TS2 of the aqueous Si(CH₃)(NH₂)₂-NHSiH₃ + F⁻ reaction (Si–N cleavage, cluster model of SiCN), 3 further explicit waters, etchant at 1 mol/L, associative path; at this point: H transfer by B3LYP-D4/C-PCM => Si-N bond distance (bond to the leaving group) 2.013 Å, imag. freq. (abs. value) 937 cm⁻¹
sixth intermediate in the aqueous cleavage of the Si-N bond of Si(NH2)3-N(CH3)SiH3 (a cluster model of SiCN) by water (helped by H3PO4), 3 further explicit waters, etchant at 1 mol/L, associative path; at this point: adduct by B3LYP-D4/C-PCM => Si-N bond distance (bond to the leaving group) 1.717 Å, internuclear separation R(Si–O) of the new bond 1.647 Å, new bond–leaving group bond angle 126 °
intermediate of the gas-phase reaction Hf(N(CH3)2)3Cp + cyclo[OSiH2OSiH2] → Hf(OSiH2OSiH2N(CH3)2)(N(CH3)2)2Cp, singlet, with both the old and the new bonds; second reactant: a molecular model of a siloxane ring of two Si; surface modeled: silica by ωB97X-D3(BJ) => Si–N separation for the bond created by the reaction 1.92 Å, Mayer bond order of the Si–N bond formed in the reaction 0.67
first transition state in the aqueous cleavage of the Si-N bond of Si(OSiH3)2(NH2)-NHSiH3 (a cluster model of silicon oxynitride) by HF, 3 further explicit waters, etchant at 1 mol/L, associative path; at this point: Si-F forms by B3LYP-D4/C-PCM => Si-N bond distance (bond to the leaving group) 1.687 Å, imag. freq. (abs. value) 71 cm⁻¹, incipient Si–F bond length 2.548 Å, entering group–reaction centre–leaving group angle 77 °
fourth transition state in the aqueous cleavage of the Si-N bond of Si(NHSiH3)3-NH2 (a cluster model of silicon nitride) by HO2⁻ (keeping its O-O bond), 3 further explicit waters, etchant at 1 mol/L, associative path; at this point: Si-N breaks by B3LYP-D4/C-PCM => Si-N bond distance (bond to the leaving group) 2.771 Å, imag. freq. (abs. value) 91 cm⁻¹
third transition state in the aqueous cleavage of the Si-N bond of Si(OSiH3)(NH2)2-NHSiH3 (a cluster model of silicon oxynitride) by H3PO4, 3 further explicit waters, etchant at 1 mol/L, associative path; at this point: Si-O forms by B3LYP-D4/C-PCM => Si-N bond distance (bond to the leaving group) 1.735 Å, imag. freq. (abs. value) 132 cm⁻¹, incipient Si–O bond length 2.272 Å, entering group–reaction centre–leaving group angle 167 °
intermediate in the aqueous cleavage of the Si-N bond of Si(CH3)3-NHSiH3 (a cluster model of SiCN) by acid hydrolysis with H3O⁺, 3 further explicit waters, etchant at 1 mol/L, associative path; at this point: adduct by B3LYP-D4/C-PCM => Si-N bond distance (bond to the leaving group) 2.129 Å, internuclear separation R(Si–O) of the new bond 2.008 Å, new bond–leaving group bond angle 178 °
fourth transition state in the aqueous cleavage of the Si-N bond of Si(NHSiH3)F2-NHSiH3 (a cluster model of silicon nitride) by HF2⁻, 3 further explicit waters, etchant at 1 mol/L, associative path; at this point: Si-N breaks by B3LYP-D4/C-PCM => Si-N bond distance (bond to the leaving group) 2.912 Å, imag. freq. (abs. value) 78 cm⁻¹
the third intermediate in the aqueous cleavage of the Si-N bond of Si(SiH3)(NH2)2-NHSiH3 (a cluster model of silicon-rich nitride) by water (helped by H3PO4), 3 further explicit waters, etchant at 1 mol/L, associative path; at this point: adduct by B3LYP-D4/C-PCM => Si-N bond distance (bond to the leaving group) 1.997 Å, internuclear separation R(Si–O) of the new bond 1.639 Å, new bond–leaving group bond angle 85 °
third intermediate in the aqueous cleavage of the Si-N bond of Si(NH2)2F-NHSiH3 (a cluster model of silicon nitride) by HF2⁻, 4 further explicit waters, etchant at 1 mol/L, associative path; at this point: adduct by B3LYP-D4/C-PCM => Si-N bond distance (bond to the leaving group) 1.845 Å
second intermediate in Si–N bond cleavage of Si(NH₂)₃-NHBH₂ (SiBN cluster model) by H₃PO₄ in water, 3 further explicit waters, etchant at 1 mol/L, associative path; at this point: adduct by B3LYP-D4/C-PCM => Si-N bond distance (bond to the leaving group) 2.060 Å, internuclear separation R(Si–O) of the new bond 1.642 Å, new bond–leaving group bond angle 89 °
intermediate (INT) along the aqueous-phase pathway for Si–N bond breaking by F⁻ in the Si(CH₃)₂(NH₂)-NHSiH₃ cluster model of SiCN, 3 further explicit waters, etchant at 1 mol/L, associative path; at this point: adduct by B3LYP-D4/C-PCM => Si-N bond distance (bond to the leaving group) 1.888 Å, internuclear separation R(Si–F) of the new bond 1.944 Å, new bond–leaving group bond angle 173 °
second transition state in the aqueous cleavage of the Si-N bond of Si(NH2)3-N(CH3)2 (a cluster model of SiCN) by acid hydrolysis with H3O⁺, 3 further explicit waters, etchant at 1 mol/L, associative path; at this point: 3 H transfers by B3LYP-D4/C-PCM => Si-N bond distance (bond to the leaving group) 2.124 Å, imag. freq. (abs. value) 292 cm⁻¹
the first intermediate in the aqueous cleavage of the Si-N bond of Si(SiH3)(NH2)2-NHSiH3 (a cluster model of silicon-rich nitride) by water, 3 further explicit waters, in pure water, associative path; at this point: adduct by B3LYP-D4/C-PCM => Si-N bond distance (bond to the leaving group) 1.744 Å, internuclear separation R(Si–O) of the new bond 1.767 Å, new bond–leaving group bond angle 95 °
TS1 for Si–N bond cleavage in Si(NHSiH₃)₂(NH₂)–NHSiH₃ (silicon nitride cluster model) by OH⁻ in water, 3 further explicit waters, etchant at 1 mol/L, associative path; at this point: Si-O forms by B3LYP-D4/C-PCM => Si-N bond distance (bond to the leaving group) 1.725 Å, imag. freq. (abs. value) 125 cm⁻¹, incipient Si–O bond length 2.565 Å, entering group–reaction centre–leaving group angle 76 °
fourth intermediate in the aqueous cleavage of the Si-N bond of Si(NH2)3-NHSiH3 (a cluster model of silicon nitride) by HF with H3PO4, 3 further explicit waters, etchant at 1 mol/L, its parts already together, associative path; at this point: adduct by B3LYP-D4/C-PCM => Si-N bond distance (bond to the leaving group) 1.777 Å